r2SCANh predicts that NbGaCd2O6 [P21/c, #14] has an atomic volume of 11.2 Å³ per atom.
r2SCAN+U with the gap of HSE06, with independent particles gives SnWO4 [Pnna] a thin-film extinction coefficient (k) at λ = 365 nm of 0.69 and a thin-film refractive index (n) at λ = 365 nm of 3.07.